DFT results

Task: estimate the r2SCAN+rVV10 shifted to the HSE06 gap result for tetragonal Cs2TlAg3Cl6 [P4/mmm].
Answer: zero-frequency electronic refractive index 1.81, high-frequency dielectric constant 3.27, n(589 nm) 1.86, Δn(λ → ∞) 0.010, refractive-index anisotropy at 589 nm 0.009 and direct absorption edge (α = 1 μm⁻¹) 3.82 eV

Task: estimate the r2SCAN+rVV10 shifted to the HSE06 gap result for monoclinic Tl2Cr2TiSe6 [C2/m].
Answer: zero-frequency electronic refractive index 3.51, high-frequency dielectric constant 12.3, n(589 nm) 3.68, Δn(λ → ∞) 0.167, refractive-index anisotropy at 589 nm 0.374 and direct absorption edge (α = 1 μm⁻¹) 1.05 eV

Q: What does r2SCAN shifted to the HSE06 gap give for KGd(CO3)2 [C2/c]?
A: The zero-frequency electronic refractive index is 1.64, the high-frequency dielectric constant is 2.68, the n(589 nm) is 1.65, the Δn(λ → ∞) is 0.120, the refractive-index anisotropy at 589 nm is 0.125 and the constringence is 63.

Q: What does r2SCAN shifted to the HSE06 gap give for SrEr2S4 [Pnma]?
A: The zero-frequency electronic refractive index is 2.33, the high-frequency dielectric constant is 5.43, the n(589 nm) is 2.44, the Δn(λ → ∞) is 0.050, the refractive-index anisotropy at 589 nm is 0.063 and the direct absorption edge (α = 1 μm⁻¹) is 3.52 eV.

Task: estimate the r2SCAN+rVV10 shifted to the HSE06 gap result for triclinic C10H14Cl6N4Sn [P-1].
Answer: zero-frequency electronic refractive index 1.79, high-frequency dielectric constant 3.20, n(589 nm) 1.84, Δn(λ → ∞) 0.296, refractive-index anisotropy at 589 nm 0.339 and constringence 23

Task: estimate the r2SCAN shifted to the HSE06 gap result for orthorhombic KLaSi(CN2)4 [P21212].
Answer: zero-frequency electronic refractive index 1.77, high-frequency dielectric constant 3.12, n(589 nm) 1.80, Δn(λ → ∞) 0.390, refractive-index anisotropy at 589 nm 0.426 and constringence 30

Q: What does r2SCAN shifted to the HSE06 gap give for SrDy2O4 [Pnma]?
A: The zero-frequency electronic refractive index is 1.92, the high-frequency dielectric constant is 3.68, the n(589 nm) is 1.95, the Δn(λ → ∞) is 0.036, the refractive-index anisotropy at 589 nm is 0.039 and the constringence is 45.

Task: estimate the r2SCAN+rVV10 shifted to the HSE06 gap result for monoclinic C6H6N2OS2 [P21].
Answer: zero-frequency electronic refractive index 1.94, high-frequency dielectric constant 3.76, n(589 nm) 2.06, Δn(λ → ∞) 0.434, refractive-index anisotropy at 589 nm 0.582 and direct absorption edge (α = 1 μm⁻¹) 2.68 eV

Task: estimate the r2SCAN+rVV10 shifted to the HSE06 gap result for Ba4SrS5 [Immm].
Answer: zero-frequency electronic refractive index 2.10, high-frequency dielectric constant 4.40, n(589 nm) 2.19, Δn(λ → ∞) 0.001, refractive-index anisotropy at 589 nm 0.002 and constringence 15

Task: estimate the r2SCAN shifted to the HSE06 gap result for cubic BaSrBiSbO6 [F-43m].
Answer: zero-frequency electronic refractive index 2.11, high-frequency dielectric constant 4.47, n(589 nm) 2.19, constringence 19, direct absorption edge (α = 1 μm⁻¹) 4.07 eV and theoretical excess of the optical onset over the energy gap 1.33 eV

Task: estimate the r2SCAN+rVV10 shifted to the HSE06 gap result for orthorhombic Ca3SnTe4 [Cmmm].
Answer: zero-frequency electronic refractive index 2.87, high-frequency dielectric constant 8.23, n(589 nm) 3.30, Δn(λ → ∞) 0.045, refractive-index anisotropy at 589 nm 0.133 and direct absorption edge (α = 1 μm⁻¹) 2.44 eV

Q: What does r2SCAN shifted to the HSE06 gap give for monoclinic Cu2V2O7 [C2/m]?
A: The zero-frequency electronic refractive index is 2.13, the high-frequency dielectric constant is 4.53, the n(589 nm) is 2.23, the Δn(λ → ∞) is 0.343, the refractive-index anisotropy at 589 nm is 0.400 and the constringence is 14.
Experiment gives Cu2V2O7 (β, C2/c) a refractive index of 2.055 (at 589 nm).

Q: What does r2SCAN+U shifted to the HSE06 gap give for monoclinic Zn3Mn3(AsO4)4 [P21/c]?
A: The zero-frequency electronic refractive index is 1.80, the high-frequency dielectric constant is 3.25, the n(589 nm) is 1.83, the Δn(λ → ∞) is 0.044, the refractive-index anisotropy at 589 nm is 0.048 and the constringence is 36.

Q: What does r2SCAN+rVV10 shifted to the HSE06 gap give for monoclinic Rb2Li2P2S6 [C2/m]?
A: The zero-frequency electronic refractive index is 2.00, the high-frequency dielectric constant is 4.01, the n(589 nm) is 2.07, the Δn(λ → ∞) is 0.111, the refractive-index anisotropy at 589 nm is 0.120 and the constringence is 21.

Q: What does r2SCAN shifted to the HSE06 gap give for trigonal KMnOsO6 [P312]?
A: The zero-frequency electronic refractive index is 2.36, the high-frequency dielectric constant is 5.55, the n(589 nm) is 2.58, the Δn(λ → ∞) is 0.389, the refractive-index anisotropy at 589 nm is 0.527 and the direct absorption edge (α = 1 μm⁻¹) is 1.79 eV.

Q: What does r2SCAN+rVV10 shifted to the HSE06 gap give for Rb3Ag2NpBr9 [P-3m1]?
A: The zero-frequency electronic refractive index is 2.10, the high-frequency dielectric constant is 4.40, the n(589 nm) is 1.79, the Δn(λ → ∞) is 0.060, the refractive-index anisotropy at 589 nm is 0.053 and the direct absorption edge (α = 1 μm⁻¹) is 1.43 eV.